| compound | symmetry | case | experiment | functional | remark | result |
|---|---|---|---|---|---|---|
| SrTa2N2 (strontium tantalum nitride) | #166 | dilute Cu dopant | - | r2SCAN | - | heat of solution of Cu 1.40 eV; heat of solution of Cu at saturation 1.55 eV; change of volume by one atom of Cu -1.0 Å³; excess of the heat at saturation over that from the element 0.15 eV |
| CoGeSb(100) surface | #14 | - | - | r2SCAN | - | work function 4.68 eV |
| Sr2CaZnGaAsO4 | P4/nmm | - | - | r2SCAN | - | magnetic moment 0.00 μB per atom |
| CuBe4AlO6 (copper beryllium aluminum oxide) | #194 | - | - | PBEsol | - | volume 7.8 Å³ per atom |
| Tl2HfO3 (thallium hafnium oxide) | #62 | - | - | r2SCAN | - | formation energy -2.18 eV per atom |
| Ca4Ga7AlO16 | Pmn21 | - | - | HSE06 | - | theoretical band gap 5.27 eV |
| Na2P | P-6m2 | - | - | r2SCAN | - | shear modulus 18 GPa; Young's modulus 44 GPa |
| intermetallic Pt2Be | #123 | - | - | r2SCAN | - | theoretical band gap 0.00 eV |
| CaBiO4CF | #54 | - | - | r2SCAN+U, scaled to measurement | - | energy of Mn²⁺'s emission from r2SCAN+U 2.25 eV |
| Nb2InN (niobium indium nitride) | #194 | neutral In vacancy defect | - | r2SCAN | - | change of the net moment by a vacancy 0.00 μB |
| Ba4ThHf3O12 (barium thorium hafnium oxide) | #128 | (100) surface plane | - | r2SCAN | - | surface energy 1.11 J/m² |
| Nb2WMoO11 | P21/m | - | - | r2SCAN+rVV10 | - | volume 13.0 Å³ per atom |
| ordered Cs0.25Rb0.75CdCl3 | #6 | - | - | HSE06 | - | theoretical least direct gap 5.23 eV; theoretical band gap with spin-orbit coupling 5.13 eV |
| SrLaAlGeO6 | P4/nmm | (111) surface | - | r2SCAN | - | surface energy 1.33 J/m² |
| Ag6SnF12 (silver tin fluoride) | #148 | - | - | r2SCAN | - | elongation of the equilibrium shape 1; flatness of the equilibrium shape 1.15; mean surface energy of the equilibrium shape 0.26 J/m²; formation energy of a 5 nm particle -1.614 eV per atom |
| MgS2O7 (magnesium disulfate) | #1 | - | - | r2SCAN | - | formation energy -1.78 eV per atom |
| SnS (stannous sulfide) | #62 | - | formation enthalpy = -100.4 kJ/mol (298 K, marked uncertain) | HSE06+D3 | - | formation energy -0.53 eV per atom |
| PbAl2O4 (lead aluminate) | #38 | - | - | r2SCAN | - | theoretical least direct gap 3.96 eV |
| SbAs7S6 | #6 | - | - | r2SCAN+rVV10 | - | density 3.65 g/cm³; cohesive energy 3.18 eV/atom |
| full-Heusler CrCo2Ge(110) surface | - | - | - | r2SCAN | on (110), with the saddle 0.25 eV below the gas | barrier to splitting gaseous NH3 in r2SCAN 0.00 eV |
| Ag4Li2K3Sb3S12 | #82 | - | - | r2SCAN+rVV10 | - | shear modulus 14 GPa; Young's modulus 36 GPa |
| LaZr3N5 (lanthanum zirconium nitride) | #63 | (132) surface plane | - | r2SCAN | - | surface energy 1.42 J/m² |
| AlLi2Cs3As2Te | #67 | - | - | HSE06 | - | theoretical band gap 2.22 eV |
| HgMo2Te4 (mercury molybdenum telluride) | #164 | - | - | G0W0 with spin-orbit coupling | - | theoretical band gap 1.20 eV |